Simulation summary

Compound & Space group & Case & Method & Remark & Formation energy [eV/atom] & measured \\
\hline
FeNiMn4O8 & P1 & - & PBE+U & - & -1.81 & - \\
WN & P6₃/mmc & - & revPBE & doubtful: it includes the strain energy of another functional's geometry & -0.03 & WN (phase not stated): formation enthalpy -24 kJ/mol, or -0.124 eV/atom \\
NaAgN2O4 & Cm & - & DFT-PBE & - & -0.51 & - \\
Mg₃Se₂Te & P3̄m1 & - & DFT-PBE & - & -1.07 & - \\
Y₂ScN₃ & P3̄m1 & - & MACE-MPA-0 (machine-learned potential) & - & -1.77 & - \\
NiCuAl2 & P2/m & - & PET-OMat-S (machine-learned potential) & - & -0.27 & - \\
ordered CuAlS₁.₅Se₀.₅ & C2 & - & DFT-PBEsol & - & -0.78 & - \\
ordered Ca₀.₅Sr₀.₅TiO₃ & P4/mmm & - & DFT-PBE & - & -3.12 & - \\
Nb₂Ta₄N₃ & C2/m & - & DFT-r2SCAN & doubtful: it includes the strain energy of another functional's geometry & -1.02 & - \\
InGaSe2 & Pmn21 & - & DFT-PBEsol & - & -0.46 & - \\
PbSiBi₂ & R3m & - & vdW-DF-C09 & - & 0.36 & - \\
WSSe & P3m1 & - & optB88-vdW & doubtful: it includes the strain energy of another functional's geometry & -0.76 & - \\
TaSbS₅ & I4mm & - & DFT-PBE & - & -0.20 & - \\
InCsS₂ & I4/mcm & - & DFT-PBEsol & - & -0.95 & - \\
CoRu₂Mo & P6̄m2 & - & DFT-PBE & doubtful: it includes the strain energy of another functional's geometry & 0.15 & - \\
CaGa2Sb2 & R-3m & - & DFT-PBE & - & -0.44 & - \\
Ga₂InAs₃ & Pm & Pm configuration, 44% heteroatomic pairs & PET-MAD-S 1.6 (machine-learned potential) & - & -0.40 & - \\
Ga3AlP2Bi2 & Amm2 & - & PBEsol+D3 & - & -0.07 & - \\
InGa2P3 & P3m1 & - & PBEsol+D3(BJ) & - & -0.26 & - \\
Pt₃PdTi₄Si₄ & P4̄3m & - & DFT (LDA) & - & -0.92 & - \\
AuLiO₂ & C2/c & - & DFT-PBEsol & - & -0.95 & - \\
In4GaAlN6 & P3m1 & - & DFT-r2SCAN & doubtful: it includes the strain energy of another functional's geometry & -0.34 & - \\
ScNb3Al12 & P4mm & - & DFT-PBE & - & -0.37 & - \\
YSiGeNbSe8 & I-4m2 & - & MACE-MPA-0 (machine-learned potential) & - & -0.56 & - \\